DFT results

| crystal | space group | case | functional | remark | result |
|---|---|---|---|---|---|
| BaCuLaS3(101) slab | Pnma | - | the study of adsorption in HSE06 (starting from r2SCAN's structures) | - | adsorption energy of CO by HSE06 -0.55 eV |
| Na2GdCl5 | Pnma | - | DFT-r2SCAN | - | formation energy -2.35 eV per atom |
| GeSc2Te4 | R-3m | - | DFT-r2SCAN | - | formation energy -0.97 eV per atom |
| beta-brass (CuZn) | - | (110) face | RPBE | relaxed again to a volume 9% larger than its try's | adsorption energy of N by RPBE 1.22 eV |
| Fe4Ge4Zr3 | Immm | - | DFT-r2SCAN | - | formation energy -0.49 eV per atom |
| P4O3S6 | P21/m | (101) surface | r2SCAN+rVV10 | - | surface energy 0.13 J/m² |
| Lu8MoO24Y7(11-21) slab | P-3m1 | - | DFT-r2SCAN | may be polar | surface energy 1.39 J/m² |
| Li2Mo2O9Zn2 | P-3c1 | - | DFT-HSE06 | - | formation energy -1.90 eV per atom |